Simulation summary

CuO (P42/m, tetragonal) | r²SCAN | ΔHf -0.72 eV atom⁻¹; vs measured: CuO (monoclinic, C2/c): formation enthalpy -157.3 kJ/mol
GaPt3Ru3 (P-1, triclinic) | r²SCAN | ΔHf -0.23 eV atom⁻¹
Ge5OSe4 (P21/m) | r²SCAN+rVV10 | ΔHf -0.38 eV atom⁻¹
ZrYO2N (P-3m1, trigonal) | r²SCAN | ΔHf -3.05 eV atom⁻¹
Ru5Fe3Ba2K2As4P4 (P1, triclinic) | r²SCAN | ΔHf -0.71 eV atom⁻¹
ScCoNiF7 (P-1, triclinic) | r²SCAN+U | ΔHf -3.09 eV atom⁻¹
SnPd6GeSb (P-6, hexagonal) | r²SCAN | ΔHf -0.52 eV atom⁻¹
Sr3O2 (Fddd, orthorhombic) | r²SCAN | ΔHf -2.23 eV atom⁻¹
Cu2SrBaS3 (P21/m, monoclinic) | r²SCAN | ΔHf -1.44 eV atom⁻¹
Mn4Fe5 (P4/nmm) | r²SCAN | ΔHf 0.02 eV atom⁻¹
Cr4Nb2C3 (C2/m, monoclinic) | r²SCAN | ΔHf -0.07 eV atom⁻¹
AlSi6 (R-3m, rhombohedral) | r²SCAN | ΔHf 0.20 eV atom⁻¹
TiHf2N4 (Pnma, orthorhombic) | r²SCAN | ΔHf -1.81 eV atom⁻¹
ScZnO2 (P21/c, monoclinic) | r²SCAN | ΔHf -2.74 eV atom⁻¹
Co4MnV3 (Im-3m, cubic) | r²SCAN+rVV10 | ΔHf -0.15 eV atom⁻¹
MnY4N5 (Cmcm, orthorhombic) | r²SCAN | ΔHf -1.45 eV atom⁻¹
Ru3Ge2 (P4132, cubic) | r²SCAN | ΔHf 0.28 eV atom⁻¹
MgHfAl (Pmmn) | r²SCAN | ΔHf -0.28 eV atom⁻¹
WNiN2 (P63/mmc, hexagonal) | r²SCAN | ΔHf -0.32 eV atom⁻¹
Sn3CdAs2 (P3m1, trigonal) | r²SCAN+rVV10 | ΔHf -0.04 eV atom⁻¹
As2TeS2 (P21/c, monoclinic) | r²SCAN+rVV10 | ΔHf -0.12 eV atom⁻¹
Mn2AlC (P63/mmc) | GGA-PBEsol | ΔHf -0.19 eV atom⁻¹
Ta7C (C2/m, monoclinic) | r²SCAN | ΔHf -0.22 eV atom⁻¹
Ti3LaO6 (C2/m, monoclinic) | r²SCAN+U | ΔHf -3.29 eV atom⁻¹
WFe6O12 (R-3, rhombohedral) | r²SCAN | ΔHf -1.72 eV atom⁻¹
Mn2BeF6 (C2/c, monoclinic) | r²SCAN+U | ΔHf -3.10 eV atom⁻¹
WCuO3 (P4mm, tetragonal) | r²SCAN | ΔHf -1.75 eV atom⁻¹
Ca5CAs2 (P21, monoclinic) | r²SCAN | ΔHf -0.90 eV atom⁻¹
Pd2CoGe (I4/mmm) | r²SCAN | ΔHf -0.16 eV atom⁻¹
Bi4As2S3 (P-3m1, trigonal) | r²SCAN+rVV10 | ΔHf -0.23 eV atom⁻¹
Ba2GeS4 (Pnma) | r²SCAN | ΔHf -1.70 eV atom⁻¹
LiCuPO4 (Pnma) | HSE | ΔHf -1.96 eV atom⁻¹